Calculated properties

Na5H4Cl [Immm]
functional: PBEsol
remark: without LO-TO splitting
highest-frequency Γ mode without LO–TO splitting: 828 cm⁻¹

Ba2BiNbO6 (barium bismuth niobium oxide) [R-3], biaxially strained by -2% in the (0001) plane
functional: r2SCAN
remark: without LO-TO splitting
highest-frequency Γ mode without LO–TO splitting: 777 cm⁻¹